Simulation summary

CdHg3SSe2Te (Cm); GGA-PBEsol; heat of formation: -0.27 eV atom⁻¹